First-principles data

formula, symmetry, method, result
AgTlGeBr6, P312, GGA-PBEsol, c33 16.46 GPa; c44 8.71 GPa; Poisson's ratio from the Hill-averaged bulk and shear moduli 0.359; longitudinal sound speed in the polycrystalline material 2.201 km/s; v_t (polycrystal) 1.032 km/s; Debye temperature from elastic wave velocities 109.3 K
ordered Sr2Sb0.5As0.5, "P4/mmm, no. 123", HSE12, c33 71.12 GPa; c44 12.75 GPa; Poisson's ratio from the Hill-averaged bulk and shear moduli 0.260; longitudinal sound speed in the polycrystalline material 3.700 km/s; v_t (polycrystal) 2.109 km/s; Debye temperature from elastic wave velocities 209.5 K
Cu2InSb2, "P-3m1, no. 164", GGA-PBEsol, c33 101.1 GPa; c44 38.96 GPa; unscreened plasma energy averaged over polarisation directions 6.211 eV; basal-plane Drude plasma energy ħω_p 6.564 eV; c-axis Drude plasma frequency 5.435 eV; ρ_0λ averaged over transport directions 12.93 10⁻¹⁶ Ω m²
InAl3N2As2, "P3m1, no. 156", HSE, c33 214.5 GPa; c44 42.13 GPa; Poisson's ratio from the Hill-averaged bulk and shear moduli 0.313; Vickers hardness predicted by an empirical model 6.737 GPa; longitudinal sound speed in the polycrystalline material 6.074 km/s; v_t (polycrystal) 3.170 km/s
ordered SiSe0.5S1.5, "P-3m1, no. 164", DFT-LDA, c33 31.15 GPa; c44 10.42 GPa; highest Γ-point phonon frequency of the simulation cell 547.3 cm-1; enthalpy of mixing ΔH_mix from the P-3m1 end members SiS2 and SiSe2 11.12 meV/atom; Poisson's ratio from the Hill-averaged bulk and shear moduli 0.216
LaScCuSi2, "I-4m2, no. 119", GGA-PBEsol, c33 143.1 GPa; c44 49.09 GPa; unscreened plasma energy averaged over polarisation directions 2.858 eV; basal-plane Drude plasma energy ħω_p 2.402 eV; c-axis Drude plasma frequency 3.601 eV; ρ_0λ averaged over transport directions 21.55 10⁻¹⁶ Ω m²
SrLaZn3In, "P3m1, no. 156", GGA-PBEsol, c33 52.85 GPa; c44 18.42 GPa; Poisson's ratio from the Hill-averaged bulk and shear moduli 0.273; longitudinal sound speed in the polycrystalline material 3.578 km/s; v_t (polycrystal) 2.000 km/s; Debye temperature from elastic wave velocities 227.8 K
CaSnWO6, "P312, no. 149", DFT-LDA, c33 101.1 GPa; c44 47.96 GPa; Poisson's ratio from the Hill-averaged bulk and shear moduli 0.303; longitudinal sound speed in the polycrystalline material 5.270 km/s; v_t (polycrystal) 2.801 km/s; Debye temperature from elastic wave velocities 397.2 K
Al3BN2P2, "P3m1, no. 156", HSE, c33 350.3 GPa; c44 63.77 GPa; Poisson's ratio from the Hill-averaged bulk and shear moduli 0.248; Vickers hardness predicted by an empirical model 13.46 GPa; longitudinal sound speed in the polycrystalline material 9.602 km/s; v_t (polycrystal) 5.555 km/s
Sc2ZnGeO6, "R-3, no. 148", GGA-PBEsol, c33 218.6 GPa; c44 56.87 GPa; Poisson's ratio from the Hill-averaged bulk and shear moduli 0.314; longitudinal sound speed in the polycrystalline material 6.932 km/s; v_t (polycrystal) 3.608 km/s; Debye temperature from elastic wave velocities 544.1 K
MgTi4AlC2, "P-6m2, no. 187", GGA-PBEsol, c33 225.4 GPa; c44 10.73 GPa; Poisson's ratio from the Hill-averaged bulk and shear moduli 0.336
Y3Ru2Cu, "P4/mmm, no. 123", GGA-PBEsol, c33 148.4 GPa; c44 39.97 GPa; unscreened plasma energy averaged over polarisation directions 4.413 eV; c-axis Drude plasma frequency 4.932 eV; ρ_0λ averaged over transport directions 14.84 10⁻¹⁶ Ω m²; product of resistivity and electron mean free path in the ab plane 17.23 10⁻¹⁶ Ω m²